- [La(C2H4NO2)(OH)(H2O)6]+ in water, square antiprismatic, singlet, ligand bound by 1 carboxyl O; ligand, in any protonation state: glycinate: B3LYP-D4/C-PCM with 12 explicit outer waters avg. d(La–O_carboxyl) 2.651 angstrom, average La–O distance to the hydroxo ligands 2.479 angstrom, d_avg(La–OH₂) 2.662 angstrom, number of solute–H···OH₂ hydrogen bonds to the outer waters 9, count of accepted hydrogen bonds from outer-sphere water 8
- [La(C2H3O2)(OH)(H2O)7]+ in water, capped square antiprismatic, singlet, ligand bound by 1 carboxyl O; ligand, in any protonation state: acetate: B3LYP-D4/C-PCM with 12 explicit outer waters avg. d(La–O_carboxyl) 2.674 angstrom, average La–O distance to the hydroxo ligands 2.526 angstrom, d_avg(La–OH₂) 2.696 angstrom, number of solute–H···OH₂ hydrogen bonds to the outer waters 12, count of accepted hydrogen bonds from outer-sphere water 8